| crystal | space group | method | ionisation energy by G0W0 [eV] | electron affinity by G0W0 [eV] |
|---|---|---|---|---|
| (0001)-oriented Sc6SeO12 surface | R-3, no. 148 | G0W0 from r2SCAN, with the vacuum from r2SCAN | 8.34 | 3.29 |